{"compound": "rhombohedral CsGeCl3", "space_group": "R3m", "system": "lattice: 5.3088", "method": "r²SCAN", "lowest polar frequency in r2SCAN [cm⁻¹, negative if imaginary]": -167, "depth of the deepest polar well in r2SCAN [meV per formula unit]": 226.1, "polarisation at the well's bottom in r2SCAN [μC/cm²]": 36.9, "polar mode's effective charge in r2SCAN [e]": 7.06}